DFT-PBEsol predicts that the (001) surface of FeB-type HfSi in Pnma (10.4 Å film) has a surface formation energy of 2.6 J m⁻². SevenNet-l3i5 (machine-learned potential) gives a neutral Ba vacancy (site 2 of 4) in hexagonal Ba3SSe2 in No. 187 (36-atom supercell, elemental reference states) an E_form of 4.7 eV.